Computed values

crystal, system, method, remark, result
"Y:ZrO2 in the antipolar Pbca phase, 12.5 cation% Y, with compensating V_O on 3.12% of O sites", "epitaxially strained to the (001) plane of the polar phase at +2% biaxial strain, in its own lowest-energy orientation, single Zr28Y4O62 SQS", r2SCAN meta-GGA, not checked against measurements, theoretical band gap Eg (counting any defect levels) 4.18 eV
MgBr2 (top)/SnSe2 (bottom) bilayer with antiparallel alignment and AbC BaC stacking, "site letters run upward, cations lowercase and anions uppercase, layers constrained to equal in-plane lattice constants", rev-vdW-DF2 with spin-orbit coupling, not checked against measurements, theoretical band gap Eg 0.63 eV
"Ga/V co-substituted Pca2₁ ZrO2 (Ga on 3.12% of cation sites, V on 3.12% of cation sites)", "no applied stress, Zr30GaVO64 quasirandom supercell (one configuration), homogeneous reversal via polar-spacer layer interchange", HSE06 on r²SCAN+rVV10 geometries, -, theoretical band gap Eg (at the transition state) 3.58 eV
"P-doped layered hexagonal AlN, held flat, with P on 4.17% of anion sites", "σ = 0, Al48P2N46 supercell", HSE06 on r²SCAN+rVV10 geometries, this method missed its lab check, theoretical band gap Eg (counting any defect levels) 4.09 eV
rock-salt AlN co-doped with 4.17 at.% In and 4.17 at.% Lu (cation basis), "cell and ions relaxed to zero stress, single Al44In2Lu2N48 SQS cell", HSE06 on r²SCAN+rVV10 geometries, this method missed its lab check, theoretical band gap Eg (counting any defect levels) 5.20 eV
"antiparallel-oriented AlS bilayer (GaSe-type), AbbA-BaaB", "stacking notation starts at the bottom, capitals mark anions", HSE06 on r²SCAN+rVV10 geometries, not checked against measurements, theoretical band gap Eg 2.53 eV
"Sc/W co-substituted Pca2₁ HfO2 (Sc on 6.25% of cation sites, W on 3.12% of cation sites)", "0 GPa, one Hf29Sc2WO64 quasirandom supercell, spatially uniform +P to −P switching, tetragonal pathway", HSE06 on r²SCAN+rVV10 geometries, -, theoretical band gap Eg (at the transition state) 4.25 eV
"HfO2:Al (Pca2₁, 12.5% cation-site substitution, 3.12% of O sites vacant for charge balance)", "uniform cation-plane-crossing switching path through Pbcm (oxygen crosses), (111) film, ε_biax = -2%, one quasirandom Hf28Al4O62 cell", HSE06 on r²SCAN+rVV10 geometries, a more distorted form of the stress-free polar phase is lower, theoretical band gap Eg (at the transition state) 4.88 eV